First-principles data

| crystal | space group | functional | result |
|---|---|---|---|
| Ca2CuZn4Si3 | P-4m2, No. 115 | r2SCAN | C11 152 GPa; C12 26.1 GPa; C13 51.4 GPa; C33 158 GPa; C66 36.6 GPa |
| La2CoIr3Ge4 | P-4m2, No. 115 | r2SCAN | C11 202 GPa; C12 110 GPa; C13 122 GPa; C33 208 GPa; C44 54.3 GPa; C66 16.0 GPa |